{"formula": "Mo2C", "sg": "Pbcn", "case": "ζ-Fe2N-type structure, axes a < c < b, in shear on (010) along [100], other stresses relaxed", "xc": "r²SCAN", "remark": "past the first instability in r2SCAN", "volume change (at 17.5% shear strain) [%]": 1.6, "volume change (at 21% shear strain) [%]": 2.3, "volume change (at 24.5% shear strain) [%]": 3.4, "volume change (at 28% shear strain) [%]": 4.8}